Computed values

PBE0-D3(BJ)/SMD//B3LYP-D4 gives Si-Ge bond breaking by OH⁻(aq) in SiGe modeled as a SiF3-Ge(GeH3)3 cluster (with 3 extra explicit water molecules and 1 M etchant, via an associative route) (remark: this method missed its lab check; the change with temperature is unreliable; rough, as its top isn't a saddle; ωB97M-V's barriers for Ge and SiGe are far above those from measured etch rates) a log10 of the Eyring rate per bond in s⁻¹ (80 °C, 1 mol/L of etchant) of 5.2. r²SCAN gives Os interstitial migration in hexagonal Ta2AlC (P63/mmc, No. 194) a magnetic moment of Os (in the lowest state) of 0 μB, a relaxation volume (in the lowest state) of 12.6 Å³, a shortest Os-Al distance (in the lowest state) of 2.34 Å and a shortest Os-Ta distance (in the lowest state) of 2.64 Å. r2SCAN+rVV10//rev-vdW-DF2 gives CH3OH on Ru(0001) with 2.9 preadsorbed CH2CHCH2 per nm² (slab area 1.02 × 10⁻¹⁴ cm² per cell) (remark: the same calculation in rev-vdW-DF2 missed its lab check on clean surfaces) an adsorption energy (negative if bound) of -0.64 eV. ωB97X-D3(BJ) predicts that the gas-phase oxidative-addition TS for Co(CH2CHCH2)(CO)2 + CH4 → CoH(CH2CHCH2)(CH3)(CO)2 (reaction path with spin multiplicity 1) has a C-H distance (breaking bond) of 1.68 Å, a C-H Mayer bond order (breaking bond) of 0.28, a Co-C distance (forming bond) of 2.05 Å, a Co-C Mayer bond order (forming bond) of 0.75, a Co-H distance (forming bond) of 1.45 Å and a Co-H Mayer bond order (forming bond) of 0.62. PBEsol ΔSCF on r2SCAN+rVV10 geometries gives an Al atom (bonded to 3 C, and to O of the surface) of intact adsorbed AlEt3 on bare monoclinic HfO2(001) (coverage 0.95 per nm²) (remark: its lab check passed, but had no case like this; the surface is metastable, as it has a lower form; its calibration, in a metal, may not carry over; at best metastable, as a reacted form is lower) a core-level Al 2p3/2 binding energy (from the vacuum level of the adsorbate-free surface, calibrated to one measured line) of 77.96 eV. r²SCAN gives Ti on Si's site in ZrSiO4 (I41/amd) (remark: this charge state isn't settled) a distance from the Ti atom to its nearest neighbour, O (charge -1) of 1.84 Å and a displacement of the Ti atom from the lattice site (charge -1) of 0.00 Å. HSE06 ΔSCF on r2SCAN+rVV10 geometries predicts that a C atom (in C4H10OSi; bonded to 3 H and O) of the adsorbed product of the step O-H* + O-Si(nPr)(OMe)2* → (O)2Si(nPr)(OMe)* + MeOH (earlier: Si(nPr)(OMe)3 binds at O-H and loses OMe as MeOH) on a-SiO2 with OH coverage of 4.1 nm⁻² (surface concentration Γ = 0.69 nm⁻²) (remark: not checked against measurements; one small patch, and a learned potential made the glass; the surface is metastable, as it has a lower form; the product may have lower forms) has a core-level C 1s binding-energy shift (relative to C bonded to 3 H and O in gaseous Si(nPr)(OMe)3, a mean over 3 such atoms) of 0.33 eV. HSE06 gives the B-Al pair (B_{C}–Al_{Si}) in 4H-SiC (4H polytype, charge -1, spin 1/2, on the hexagonal site of Si and the quasi-cubic site of C, about Cs symmetry, nucleus: Si with 3 C at 1.89 to 1.90 Å and 1 B at 1.91 Å, 1.91 Å from the atom with the most spin) (remark: the isotropic part lacks core polarization) an isotropic ²⁹Si hyperfine coupling a of 21.9 MHz and an axial ²⁹Si hyperfine coupling b (A∥ = a + 2b) of 1.13 MHz. transition-state theory on HSE06-D3(BJ)//r2SCAN+rVV10 gives the ligand transfer F* + HI → I* + HF, which hands I to a top Al atom (originally bonded to 2 O and 2 F) on fluorinated α-Al2O3(0001), with 10.2 F per nm² (1.37 nm² cell) (remark: r2SCAN+rVV10 missed its lab check on barriers; a lower path may exist; the starting site has a lower form) a log10 of the rate of crossing the barrier in s⁻¹ (from the gas at 1 Torr, per free site, 150 °C) of 1.6, a log10 of the rate of crossing the barrier in s⁻¹ (from the gas at 1 Torr, per free site, 250 °C) of 1.7, a log10 of the rate of crossing the barrier in s⁻¹ (from the gas at 1 Torr, per free site, 350 °C) of 1.9, a log10 of the rate constant of crossing the barrier in s⁻¹ (from the adsorbed state, 150 °C) of 7.7, a log10 of the rate constant of crossing the barrier in s⁻¹ (from the adsorbed state, 250 °C) of 8.6 and a log10 of the rate constant of crossing the barrier in s⁻¹ (from the adsorbed state, 350 °C) of 9.2. rev-vdW-DF2 gives the reaction MoCp(CO)2(NO)(g) + 29/10 CH3OH(g) → Mo(s) + 4/5 CpH(g) + 59/10 HCHO(g) + 1/2 N2(g) (remark: this method missed its lab check, putting depositions too far uphill) an electronic reaction energy of 4.25 eV, a reaction free energy with each gas at 1 bar (200 °C) of 1.42 eV, a reaction free energy with each gas at 1 bar (300 °C) of 0.93 eV and a reaction free energy with each gas at 1 bar (400 °C) of 0.46 eV. LAK on r2SCAN geometries gives an O atom (bonded to 1 Ga and 2 Zn; 3.16 Å from the defect) at an O vacancy (charge 0; the missing O was bonded to 1 In, 1 Ga and 2 Zn; nearest metals In at 1.5 Å, Zn at 1.8 Å, Ga at 2.0 Å, Zn at 2.5 Å and Ga at 3.6 Å) in amorphous 1:3:2 indium-gallium-zinc oxide (remark: such values missed their lab check; a learned potential made the glass) a quadrupole coupling C_Q of ¹⁷O of 3.65 MHz. r²SCAN predicts that an O atom (bonded to 2 In and 1 Ga; 2.58 Å from the defect) at an O vacancy holding one H (charge -1; as H on metal; the missing O was bonded to 2 In and 1 Ga; nearest metals Ga at 1.5 Å, In at 1.8 Å, In at 2.3 Å, Ga at 3.0 Å and Ga at 3.3 Å) in amorphous In-Ga-O with In:Ga = 1:1 (remark: not checked against measurements; a learned potential made the glass; it may ionize in a larger cell; metals trap two of the electrons, and in HSE06 such forms are almost never as stable as charge +1; without the cell's charged background, about 0.2 eV higher per unit of positive charge; with the core hole its sign may differ) has an initial-state O 1s binding-energy shift (relative to its element's mean in the defect-free film) of -0.62 eV and an initial-state O 1s binding-energy shift (relative to the same atom without the defect) of -0.33 eV. HSE06 predicts that Fe in an interstitial position in diamond-cubic Ge (at the measured lattice, charge +1, spin 3/2, about C3v symmetry, nucleus: Ge with 4 Ge at 2.45 to 2.52 Å and 1 Fe at 2.52 Å, 2.52 Å from the atom with the most spin, mean of 3 alike) has a net spin on the atom (in its Voronoi cell) of 0.020 electrons, a net s spin on the atom (in its PAW sphere) of 0.001 electrons, a net p spin on the atom (in its PAW sphere) of 0.012 electrons and a net d spin on the atom (in its PAW sphere) of -0.003 electrons. r2SCAN with semicore states predicts that an O atom (bonded to 3 Ga at 1.86 to 1.90 Å) (the higher in coupling of 2 such) in amorphous Ga-Zn oxide (Ga:Zn = 1:1) (defect-free, quenched sample 3) (remark: such values missed their lab check; a learned potential made the glass) has a quadrupole coupling C_Q of ¹⁷O of 6.33 MHz. harmonic transition-state theory on rev-vdW-DF2 gives the dissociation of adsorbed HCOOH into adsorbed HCOO and H on Rh(111) at an EtCp precoverage of 1.9 nm⁻² (slab area 1.57 × 10⁻¹⁴ cm² per cell) (remark: this method missed its lab check on clean surfaces' barriers; any barrier to entering the layer is left out) a log10 of the reaction probability per collision from the gas (300 °C, if the layer doesn't block it) of 0.0. RPBE//r2SCAN+rVV10 gives a neutral Al atom on C's site in clean diamond(001)-(2×1) surface (slab model with a 1.01 nm² lateral cell) (remark: r2SCAN+rVV10 missed its lab check; includes a rearrangement of the surface; its electronic state is in doubt) a segregation energy from the ninth atomic layer to the third atomic layer (under a dimer row) (negative if favourable) of -5.25 eV and a segregation energy from the ninth atomic layer to the fourth atomic layer (under a dimer row) (negative if favourable) of -0.58 eV. PBEsol on HSE06 geometries gives Al on Si's site next to Ti on Hf's site in HfSiO4 (I41/amd) (charge 0, spin 1/2, about Cs symmetry, nucleus: Al with 4 O at 1.70 to 1.83 Å, part of the defect, 1.83 Å from the atom with the most spin) (remark: the sign means little, as η is near 1) a quadrupole coupling eQVzz/h of ²⁷Al of 10.9 MHz. harmonic transition-state theory on rev-vdW-DF2 predicts that SiF4(a) → SiF3(a) + F(a) on the Ir(100) facet (remark: this method missed its lab check on barriers) has a log10 of the forward rate constant in s⁻¹ (200 °C) of 3.1, a log10 of the forward rate constant in s⁻¹ (300 °C) of 4.6, a log10 of the forward rate constant in s⁻¹ (400 °C) of 5.7, a log10 of the backward rate constant in s⁻¹ (300 °C, per site at unit coverages) of 6.4 and a log10 of the reaction probability per collision from the gas (300 °C) of -8.7. HSE06 ΔSCF on r2SCAN geometries gives the vacancy-Ca pair (V_{O}–Ca_{Ga}) in monoclinic Ga2O3 (charge -1, on the O site with 3 Ga at 1.84 to 1.94 Å and the Ga site with 6 O at 1.94 to 2.07 Å, atom: O with 2 Ga at 1.80 to 1.90 Å and 1 Ca at 2.20 Å, 2.2 Å from the defect) (remark: such values missed their lab check) a core-level O 1s binding-energy shift (relative to the same site in the perfect crystal) of -1.02 eV and a core-level O 1s binding-energy shift (relative to the mean over O's sites in the perfect crystal) of -1.25 eV. r²SCAN predicts that a metal with a share of the trapped electrons at an O vacancy holding one H (charge -1; with two electrons trapped on metals) in amorphous In-Ga-O with In:Ga = 1:5 (remark: such values missed their lab check; a learned potential made the glass; some sites may ionize in a larger cell; some sites aren't minima in HSE06; some sites include a lasting rearrangement of the glass; most sites are probably less stable than at charge +1) has a size of the quadrupole coupling C_Q of ⁷¹Ga (mean over the 6 sites where it's bonded to 4 O) of 17.7 MHz. HISS predicts that an In dangling bond (backed by two P and one O) with Si in place of the In near the interface of Al2O3 on In-terminated InP(001) (0.3 Å inside InP from interface 2, where its bottom cation-terminated (001) surface meets Al2O3) (remark: one site in one model; one charge is only metastable; the defect moves or rebonds away from this site; a nearby site is lower; a lower state of another sort isn't counted; the same calculation in HSE06 missed its lab check) has a transition level above valence band of InP (+1/0) of 3.30 eV. rev-vdW-DF2 gives solid Ni(hfac)2(MeCN)2 (molecular crystal, space group Cmce, 2 formula units per primitive cell) (remark: this method missed its lab check on differences between like compounds; this functional's sublimation energies depend on the pseudopotentials) a static sublimation energy (no vibrations) of 173.0 kJ/mol, a sublimation enthalpy at 298 K (estimated as the static energy minus 2RT) of 168.0 kJ/mol, an energy to separate the crystal into unrelaxed molecules of 179.0 kJ/mol and an energy change of a free molecule on relaxing from its shape in the crystal of -6.1 kJ/mol. CCSD(T) with a fixed core hole on r2SCAN+rVV10 geometries predicts that a C atom (bonded to 3 H and C) of gaseous ethanol (EtOH) (free molecule) has a core-level C 1s binding-energy shift (relative to C bonded to 4 H in gaseous CH4) of -0.12 eV. PBE0-D3(BJ)//ωB97X-D3(BJ) predicts that the gas-phase ligand-exchange reaction TiI4 + Ga(CH3)3 → Ti(CH3)I3 + Ga(CH3)2I (remark: not checked against measurements) has a transition-state enthalpy at 298 K (relative to the separated reactants, singlet path, step 2 of 2) of 10.4 kJ/mol. rev-vdW-DF2 predicts that an ordered monolayer of the carboxylic acid C5H10O2 (R-COOH → RCOO* + ½ H2, R = butyl) on clean Pd(111) (molecular coverage 4.36 nm⁻², 2 per periodic cell) (remark: this kind of calculation missed its lab check; r2SCAN+rVV10's magnetism here may be an artefact) has a monolayer thickness (from the uncoated surface's top atom to the molecules', not counting H) of 6.1 Å. r2SCAN+rVV10//rev-vdW-DF2 gives the cyclo-CH2CH2CH2CHCH adsorption structure on HfN(100) with Hf/N surface termination (remark: the same calculation in rev-vdW-DF2 missed its lab check) an adsorption energy (negative if bound) of -1.61 eV and a formation energy (against CH4(g) and H2(g)) of 3.82 eV. PBEsol on HSE06 geometries gives a regular C-C bond with added 2 H (charge +2; 0.1 Å into the 4H-SiC from the interface at the Si face (0001) of 4H-SiC; nearest its centre are C at 1.2 Å, H at 1.8 Å and Si at 1.8 Å) in a stack of 4H-SiC/SiO2 heterostructure formed on the polar faces (model no. 4) (remark: atoms' shifts narrowly missed their lab check; one small model of the interface; a bond of the stack has broken; the named bond stays whole, and another breaks) an initial-state O 1s binding-energy shift caused by the defect (one atom 5.9 Å from the defect's centre) of 1.46 eV. RPBE on rescaled r2SCAN geometries predicts that a free-standing 0.44 nm thick (10-10) film of Ta2N (P-3m1) (5 atomic layers, both faces Ta-terminated and cut 0.89 Å above the next Ta layer) (remark: not checked against measurements) has an excess energy over the bulk crystal (0 K, surplus atoms referred to Ta metal) of 0.959 eV/atom and an excess energy per nominal surface area (0 K, surplus atoms referred to Ta metal) of 2.51 J/m². HSE06 predicts that a gallium vacancy near the interface of Al2SiO5 with the (0001) surface of GaN (3.5 Å into GaN from interface 1, Ga-polarity (0001) face of GaN touching Al2SiO5, 4 bonds to N) (remark: one site in one model; shallow levels aren't counted; the defect moves or rebonds away from this site; includes a wider rearrangement of the stack) has a stable charge with the Fermi level at the VBM of GaN of 4 e and a stable charge with the Fermi level at the CBM of GaN of -3 e. HISS predicts that a Sn atom occupying an Al lattice site in rhombohedral LaAlO3 (M_tot = 1 μ_B at q = 0, M_tot = 0 μ_B at q = -1) (remark: one charge is never the lowest (negative U)) has a mass-weighted displacement ΔQ between the charge states (0/-1) of 3.13 amu^½ Å and a largest displacement of an atom between the charge states (0/-1) of 0.30 Å. PBE0-D3(BJ)//ωB97X-D3(BJ) gives the gas-phase protolysis Si(OCH3)2(OH)2 + H2O → Si(OCH3)(OH)3 + CH3OH (remark: the same calculation in ωB97M-V missed its lab check on activation energies) an activation enthalpy at 298 K (from separated reactants, singlet path) of 70.1 kJ/mol. HISS predicts that the Sb-As pair (Sb_{Si}–As_{Si}) in diamond cubic Si (Fd-3m, No. 227) (M_tot = 1 μ_B at q = +1, M_tot = 0 μ_B at q = 0) (remark: it has rearranged away from the named sites; the pair isn't bound at some charges; one vibration describes it poorly; such values missed their lab check) has a Huang Rhys factor (charge +1, from the geometry of charge 0) of 58, an effective phonon energy (charge +1, along the +1/0 configuration coordinate) of 13 meV, an effective phonon energy (charge 0, along the +1/0 configuration coordinate) of 14 meV and an emission width at 0 K (hole capture at charge 0) of 0.16 eV.